DFT results

orthorhombic CdSr2Ba3O6 (Pmmm)
functional: SevenNet-l3i5 (machine-learned potential)
remark: doubtful: the cell and its end members may not have kept one structure
energy of mixing ΔE_mix (reference states: Sr5CdO6 and Ba5CdO6, both in space group Pmmm): 63.47 meV/atom